Pnma Sb2Se3(100) on Fm-3m Li2S(110) by r2SCAN+rVV10 with HSE06 band edges → valence band offset (film relative to the substrate) 0.91 eV, conduction band offset (film relative to the substrate) -2.07 eV